Simulation summary

1. Ca$_2$AgBiO$_4$ (Pmc2$_1$, orthorhombic): DFT (PBE) computed band gap E$_g$ 0.0 eV
2. Hg$_2$ZnTe$_3$ (C2, monoclinic), +1% uniaxial deformation along [100]: DFT (PBE) cell length a 7.593 Å, b-axis length 4.877 Å, c lattice constant 10.33 Å, ρ 7.390 g/cm^3, nearest-neighbor distance averaged over all atoms 2.714 Å, minimum first-shell distance around Te 2.690 Å
3. PbSi$_3$C$_2$Ge$_2$ (P3m1, trigonal), at p = 6 GPa: DFT (PBEsol) computed band gap E$_g$ 0.0 eV
4. Sc$_2$LaAlO$_6$ (R3, rhombohedral): SevenNet-0 (machine-learned potential) single-crystal elastic constant C44 57.38 GPa, Hill-averaged Poisson ratio 0.322, isotropic aggregate V$_P$ 7.093 km s⁻¹, transverse elastic wave velocity in the polycrystal 3.633 km s⁻¹, Θ$_D$ (elastic) 525.1 K